[r²SCAN] La₂Ir₃ZnGe₄ in P4̄m2: electrons per atom (filled shells, Zn 3d) = 9.9, band centre from the Fermi level (filled shells, Zn 3d) = -7.69 eV, electrons per atom (filled shells, Ge 4s) = 1.4, band centre from the Fermi level (filled shells, Ge 4s) = -9.18 eV, electrons per atom (filled shells, Ge 4p) = 2.9, band centre from the Fermi level (filled shells, Ge 4p) = -3.60 eV
[HSE06] ZnCm₂(SO₄)₂(TeO₃)₂ in P1̄: theoretical least direct gap = 5.94 eV, theoretical band gap with spin-orbit coupling = 5.17 eV
[r²SCAN] Ti₂RhCu in P4/mmm: resistivity times mean free path along worst axis = 18.2 ×10⁻¹⁶ Ω m²
[r²SCAN] Hf₂Zn₃In in Fmmm: electrons per atom (filled shells, In 5p) = 3.0, band centre from the Fermi level (filled shells, In 5p) = -3.10 eV
[r²SCAN shifted to the HSE06 gap] K₃ReH₈ in I4̄2m: refractive index at long wavelengths = 1.78, electronic permittivity = 3.17, refractive index at 589 nm = 1.82, birefringence at long wavelengths = 0.032, birefringence at 589 nm = 0.042, Abbe number = 29
[r²SCAN] Tl4PbCdO8 in R3m: volume = 16.0 Å³ per atom
[r²SCAN] NaBi(SeO₄)₂ in C2/m: elastic constant (C44) = 29.4 GPa, elastic constant (C55) = 22.0 GPa, elastic constant (C66) = 10.2 GPa, elastic constant (C15) = 2.6 GPa, elastic constant (C25) = 5.4 GPa, elastic constant (C35) = 4.5 GPa
[r²SCAN+U+rVV10] CsCaMnCl₆ in C2: quadrupole coupling size (Ca) = 1.83 MHz, highest NQR line (Ca) = 0.372 MHz, field gradient Vzz (Mn) = -3.63 ×10²¹ V/m², field gradient's asymmetry (Mn) = 0.12, quadrupole coupling size (Mn) = 29.0 MHz, highest NQR line (Mn) = 8.67 MHz
[r²SCAN+U] LiV2F6 in P42/mnm: plasma frequency = 0.45 eV, rms Fermi velocity = 0.75 ×10⁵ m/s, resistivity times mean free path = 193 ×10⁻¹⁶ Ω m², lowest plasma frequency = 0.45 eV, highest plasma frequency = 0.46 eV, resistivity times mean free path along best axis = 180 ×10⁻¹⁶ Ω m²
[r²SCAN] NaScV₂O₇ in C2: mean Bader charge (Na) = 0.90 e, mean Bader charge (Sc) = 2.17 e, mean Bader charge (V) = 2.29 e, mean Bader charge (O) = -1.09 e
[r²SCAN+rVV10] Ba₄RhO₂ in Cmcm: plasma frequency = 2.14 eV, rms Fermi velocity = 3.33 ×10⁵ m/s, resistivity times mean free path = 37.6 ×10⁻¹⁶ Ω m², lowest plasma frequency = 0.95 eV, highest plasma frequency = 2.91 eV, resistivity times mean free path along best axis = 20.0 ×10⁻¹⁶ Ω m²
[r²SCAN+rVV10] SnSbTe₄ in C2/m: elastic constant (C46) = -11.2 GPa
[r²SCAN+rVV10] Sr2PdAuSb2 in P-6m2: volume = 27.4 Å³ per atom
[HSE06] RaPoO₃ in P2₁/m: theoretical least direct gap = 2.91 eV, theoretical band gap with spin-orbit coupling = 2.74 eV, theoretical least direct gap with spin-orbit coupling = 2.76 eV
[r²SCAN+rVV10] Rb₂AgVS₄ in Fddd: electrons per atom (filled shells, Rb 4p) = 6.0, band centre from the valence band top (filled shells, Rb 4p) = -10.36 eV, electrons per atom (filled shells, Ag 4d) = 9.7, band centre from the valence band top (filled shells, Ag 4d) = -3.70 eV, electrons per atom (filled shells, V 3d) = 3.8, band centre from the valence band top (filled shells, V 3d) = -2.58 eV
[r²SCAN] Mg₅Au₂Ge in Pbam: electrons per atom (filled shells, Au 5d) = 9.8, band centre from the Fermi level (filled shells, Au 5d) = -5.04 eV, electrons per atom (filled shells, Ge 4s) = 1.8, band centre from the Fermi level (filled shells, Ge 4s) = -8.58 eV, electrons per atom (filled shells, Ge 4p) = 4.3, band centre from the Fermi level (filled shells, Ge 4p) = -2.52 eV